Calculated properties

* CoCO3 [R-3c]: r²SCAN+U shifted to the HSE06 gap direct absorption onset at α = 1 μm⁻¹ 4.85 eV, calculated onset energy in excess of the band gap Eg 0.44 eV, direct absorption onset at α = 10 μm⁻¹ 5.64 eV, direct absorption coefficient at 589 nm 0.00 per μm, ideal solar cell efficiency for a 0.5 μm thick absorber with direct absorption only 0.0 %
* monoclinic As1 O4 Zr1 [Cm]: r²SCAN shifted to the HSE06 gap direct absorption onset at α = 1 μm⁻¹ 5.57 eV, calculated onset energy in excess of the band gap Eg 0.22 eV, direct absorption onset at α = 10 μm⁻¹ 5.66 eV, direct absorption coefficient at 589 nm 0.00 per μm, ideal solar cell efficiency for a 0.5 μm thick absorber with direct absorption only 0.0 %
* RbKPbBr4 [I4mm]: r²SCAN+rVV10 shifted to the HSE06 gap direct absorption onset at α = 1 μm⁻¹ 2.77 eV, calculated onset energy in excess of the band gap Eg 0.00 eV, direct absorption onset at α = 10 μm⁻¹ 3.29 eV, direct absorption coefficient at 589 nm 0.00 per μm, ideal solar cell efficiency for a 0.5 μm thick absorber with direct absorption only 7.6 %
* orthorhombic Bi1 Cd1 Fe1 O4 [Cmcm]: r²SCAN+U shifted to the HSE06 gap direct absorption onset at α = 1 μm⁻¹ 3.13 eV, calculated onset energy in excess of the band gap Eg 0.27 eV, direct absorption onset at α = 10 μm⁻¹ 3.35 eV, direct absorption coefficient at 589 nm 0.00 per μm, ideal solar cell efficiency for a 0.5 μm thick absorber with direct absorption only 3.7 %
* K2Sn(NH2)6 [R-3]: r²SCAN shifted to the HSE06 gap direct absorption onset at α = 1 μm⁻¹ 4.18 eV, calculated onset energy in excess of the band gap Eg 0.34 eV, direct absorption onset at α = 10 μm⁻¹ 5.37 eV, direct absorption coefficient at 589 nm 0.00 per μm, ideal solar cell efficiency for a 0.5 μm thick absorber with direct absorption only 0.0 %
* rhombohedral Br1 Cl4 K5 [R-3m]: r²SCAN+rVV10 shifted to the HSE06 gap direct absorption onset at α = 1 μm⁻¹ 6.02 eV, calculated onset energy in excess of the band gap Eg 0.13 eV, direct absorption onset at α = 10 μm⁻¹ 7.07 eV, direct absorption coefficient at 589 nm 0.00 per μm, ideal solar cell efficiency for a 0.5 μm thick absorber with direct absorption only 0.0 %
* trigonal Cl6 Ni1 Rb1 Rh1 [P312]: r²SCAN+U+rVV10 shifted to the HSE06 gap direct absorption onset at α = 1 μm⁻¹ 3.64 eV, calculated onset energy in excess of the band gap Eg 0.05 eV, direct absorption onset at α = 10 μm⁻¹ 3.71 eV, direct absorption coefficient at 589 nm 0.00 per μm, ideal solar cell efficiency for a 0.5 μm thick absorber with direct absorption only 0.7 %
* rhombohedral Ni1 O13 Te6 [R-3]: r²SCAN+U shifted to the HSE06 gap direct absorption onset at α = 1 μm⁻¹ 4.25 eV, calculated onset energy in excess of the band gap Eg 0.06 eV, direct absorption onset at α = 10 μm⁻¹ 4.34 eV, direct absorption coefficient at 589 nm 0.00 per μm, ideal solar cell efficiency for a 0.5 μm thick absorber with direct absorption only 0.0 %
* LiBa4CuO4(CO3)2 [I-42m]: r²SCAN shifted to the HSE06 gap direct absorption onset at α = 1 μm⁻¹ 3.56 eV, calculated onset energy in excess of the band gap Eg 0.87 eV, direct absorption onset at α = 10 μm⁻¹ 3.60 eV, direct absorption coefficient at 589 nm 0.00 per μm, ideal solar cell efficiency for a 0.5 μm thick absorber with direct absorption only 0.8 %
* monoclinic Cs4 O4 Pb1 [P21/c]: r²SCAN+rVV10 shifted to the HSE06 gap direct absorption onset at α = 1 μm⁻¹ 3.52 eV, calculated onset energy in excess of the band gap Eg 0.25 eV, direct absorption onset at α = 10 μm⁻¹ 3.89 eV, direct absorption coefficient at 589 nm 0.00 per μm, ideal solar cell efficiency for a 0.5 μm thick absorber with direct absorption only 1.2 %
* monoclinic Cs1 H2 O8 P2 Sc1 [P21/c]: r²SCAN shifted to the HSE06 gap direct absorption onset at α = 1 μm⁻¹ 7.19 eV, calculated onset energy in excess of the band gap Eg 0.06 eV, direct absorption onset at α = 10 μm⁻¹ 7.30 eV, direct absorption coefficient at 589 nm 0.00 per μm, ideal solar cell efficiency for a 0.5 μm thick absorber with direct absorption only 0.0 %
* tetragonal KHF2: r²SCAN shifted to the HSE06 gap direct absorption onset at α = 1 μm⁻¹ 9.44 eV, calculated onset energy in excess of the band gap Eg 0.04 eV, direct absorption onset at α = 10 μm⁻¹ 10.26 eV, direct absorption coefficient at 589 nm 0.00 per μm, ideal solar cell efficiency for a 0.5 μm thick absorber with direct absorption only 0.0 %
* beta-KSiH3: r²SCAN shifted to the HSE06 gap direct absorption onset at α = 1 μm⁻¹ 3.29 eV, calculated onset energy in excess of the band gap Eg 0.06 eV, direct absorption onset at α = 10 μm⁻¹ 3.45 eV, direct absorption coefficient at 589 nm 0.00 per μm, ideal solar cell efficiency for a 0.5 μm thick absorber with direct absorption only 2.3 %
* tetragonal K3 Rb1 Te2 [P-4m2]: r²SCAN+rVV10 shifted to the HSE06 gap direct absorption onset at α = 1 μm⁻¹ 3.03 eV, calculated onset energy in excess of the band gap Eg 0.16 eV, direct absorption onset at α = 10 μm⁻¹ 3.65 eV, direct absorption coefficient at 589 nm 0.00 per μm, ideal solar cell efficiency for a 0.5 μm thick absorber with direct absorption only 4.1 %
* tetragonal O6 Sc1 Sn1 Ta1 [P42nm]: r²SCAN shifted to the HSE06 gap direct absorption onset at α = 1 μm⁻¹ 5.05 eV, calculated onset energy in excess of the band gap Eg 0.83 eV, direct absorption onset at α = 10 μm⁻¹ 5.70 eV, direct absorption coefficient at 589 nm 0.00 per μm, ideal solar cell efficiency for a 0.5 μm thick absorber with direct absorption only 0.0 %
* monoclinic Al1 Ga3 N4 [Cm]: r²SCAN shifted to the HSE06 gap direct absorption onset at α = 1 μm⁻¹ 3.76 eV, calculated onset energy in excess of the band gap Eg 0.03 eV, direct absorption onset at α = 10 μm⁻¹ 4.67 eV, direct absorption coefficient at 589 nm 0.00 per μm, ideal solar cell efficiency for a 0.5 μm thick absorber with direct absorption only 0.4 %
* PbZnF6 [R-3]: r²SCAN shifted to the HSE06 gap direct absorption onset at α = 1 μm⁻¹ 4.48 eV, calculated onset energy in excess of the band gap Eg 0.39 eV, direct absorption onset at α = 10 μm⁻¹ 5.29 eV, direct absorption coefficient at 589 nm 0.00 per μm, ideal solar cell efficiency for a 0.5 μm thick absorber with direct absorption only 0.0 %
* monoclinic Br6 K1 Li1 Mg2 [C2/c]: r²SCAN+rVV10 shifted to the HSE06 gap direct absorption onset at α = 1 μm⁻¹ 5.38 eV, calculated onset energy in excess of the band gap Eg 0.10 eV, direct absorption onset at α = 10 μm⁻¹ 6.39 eV, direct absorption coefficient at 589 nm 0.00 per μm, ideal solar cell efficiency for a 0.5 μm thick absorber with direct absorption only 0.0 %
* LaYTeO6 [P-31c]: r²SCAN shifted to the HSE06 gap direct absorption onset at α = 1 μm⁻¹ 5.39 eV, calculated onset energy in excess of the band gap Eg 0.21 eV, direct absorption onset at α = 10 μm⁻¹ 5.78 eV, direct absorption coefficient at 589 nm 0.00 per μm, ideal solar cell efficiency for a 0.5 μm thick absorber with direct absorption only 0.0 %
* rhombohedral Cu2 H8 Ra3 [R-3m]: r²SCAN shifted to the HSE06 gap direct absorption onset at α = 1 μm⁻¹ 3.22 eV, calculated onset energy in excess of the band gap Eg 0.41 eV, direct absorption onset at α = 10 μm⁻¹ 3.30 eV, direct absorption coefficient at 589 nm 0.00 per μm, ideal solar cell efficiency for a 0.5 μm thick absorber with direct absorption only 2.3 %
* monoclinic Ca2 Cl6 Hg1 [C2/m]: r²SCAN+rVV10 shifted to the HSE06 gap direct absorption onset at α = 1 μm⁻¹ 4.14 eV, calculated onset energy in excess of the band gap Eg 0.37 eV, direct absorption onset at α = 10 μm⁻¹ 4.64 eV, direct absorption coefficient at 589 nm 0.00 per μm, ideal solar cell efficiency for a 0.5 μm thick absorber with direct absorption only 0.0 %
* hexagonal C1 Ca1 F1 Fr1 O3 [P-62m]: r²SCAN shifted to the HSE06 gap direct absorption onset at α = 1 μm⁻¹ 7.55 eV, calculated onset energy in excess of the band gap Eg 1.43 eV, direct absorption onset at α = 10 μm⁻¹ 8.04 eV, direct absorption coefficient at 589 nm 0.00 per μm, ideal solar cell efficiency for a 0.5 μm thick absorber with direct absorption only 0.0 %
* orthorhombic Cs1 F5 Tc1 [Imma]: r²SCAN shifted to the HSE06 gap direct absorption onset at α = 1 μm⁻¹ 4.41 eV, calculated onset energy in excess of the band gap Eg 0.88 eV, direct absorption onset at α = 10 μm⁻¹ 4.48 eV, direct absorption coefficient at 589 nm 0.00 per μm, ideal solar cell efficiency for a 0.5 μm thick absorber with direct absorption only 0.0 %
* tetragonal F5 O1 Rb3 Ru1 [I4mm]: r²SCAN shifted to the HSE06 gap direct absorption onset at α = 1 μm⁻¹ 3.79 eV, calculated onset energy in excess of the band gap Eg 0.49 eV, direct absorption onset at α = 10 μm⁻¹ 5.88 eV, direct absorption coefficient at 589 nm 0.00 per μm, ideal solar cell efficiency for a 0.5 μm thick absorber with direct absorption only 0.3 %
* Ba3SrCa2S6 [C2/m]: r²SCAN+rVV10 shifted to the HSE06 gap direct absorption onset at α = 1 μm⁻¹ 3.49 eV, calculated onset energy in excess of the band gap Eg 0.41 eV, direct absorption onset at α = 10 μm⁻¹ 3.69 eV, direct absorption coefficient at 589 nm 0.00 per μm, ideal solar cell efficiency for a 0.5 μm thick absorber with direct absorption only 1.1 %
* hexagonal Cu1 La3 S7 Sn1 [P63]: r²SCAN shifted to the HSE06 gap direct absorption onset at α = 1 μm⁻¹ 3.11 eV, calculated onset energy in excess of the band gap Eg 0.23 eV, direct absorption onset at α = 10 μm⁻¹ 3.39 eV, direct absorption coefficient at 589 nm 0.00 per μm, ideal solar cell efficiency for a 0.5 μm thick absorber with direct absorption only 3.4 %
* monoclinic Ce1 Cs3 Se6 Y2 [C2/m]: r²SCAN+rVV10 shifted to the HSE06 gap direct absorption onset at α = 1 μm⁻¹ 3.29 eV, calculated onset energy in excess of the band gap Eg 0.58 eV, direct absorption onset at α = 10 μm⁻¹ 5.06 eV, direct absorption coefficient at 589 nm 0.00 per μm, ideal solar cell efficiency for a 0.5 μm thick absorber with direct absorption only 1.3 %
* monoclinic Ba1 F1 Se1 [C2/m]: r²SCAN+rVV10 shifted to the HSE06 gap direct absorption onset at α = 1 μm⁻¹ 3.08 eV, calculated onset energy in excess of the band gap Eg 0.14 eV, direct absorption onset at α = 10 μm⁻¹ 3.55 eV, direct absorption coefficient at 589 nm 0.00 per μm, ideal solar cell efficiency for a 0.5 μm thick absorber with direct absorption only 3.6 %
* triclinic Br8 Ge2 Pu1 Tl1 [P-1]: r²SCAN+rVV10 shifted to the HSE06 gap direct absorption onset at α = 1 μm⁻¹ 3.29 eV, calculated onset energy in excess of the band gap Eg 0.59 eV, direct absorption onset at α = 10 μm⁻¹ 4.55 eV, direct absorption coefficient at 589 nm 0.00 per μm, ideal solar cell efficiency for a 0.5 μm thick absorber with direct absorption only 2.3 %
* monoclinic C10H6Br2Cl4CuN2 [C2/c]: r²SCAN+rVV10 shifted to the HSE06 gap direct absorption onset at α = 1 μm⁻¹ 3.03 eV, calculated onset energy in excess of the band gap Eg 0.01 eV, direct absorption onset at α = 10 μm⁻¹ 4.23 eV, direct absorption coefficient at 589 nm 0.00 per μm, ideal solar cell efficiency for a 0.5 μm thick absorber with direct absorption only 3.2 %
* orthorhombic Mg3 O4 V1 [Cmmm]: r²SCAN+U shifted to the HSE06 gap direct absorption onset at α = 1 μm⁻¹ 4.67 eV, calculated onset energy in excess of the band gap Eg 1.49 eV, direct absorption onset at α = 10 μm⁻¹ 5.04 eV, direct absorption coefficient at 589 nm 0.00 per μm, ideal solar cell efficiency for a 0.5 μm thick absorber with direct absorption only 0.1 %
* trigonal Br1 H2 K3 [P-3m1]: r²SCAN+rVV10 shifted to the HSE06 gap direct absorption onset at α = 1 μm⁻¹ 4.86 eV, calculated onset energy in excess of the band gap Eg 0.08 eV, direct absorption onset at α = 10 μm⁻¹ 4.94 eV, direct absorption coefficient at 589 nm 0.00 per μm, ideal solar cell efficiency for a 0.5 μm thick absorber with direct absorption only 0.0 %